{"formula": "triclinic InBa₂Te₄", "sg": "P-1", "xc": "r²SCAN", "r2SCAN Eg w/o SOC [eV]": 0.78}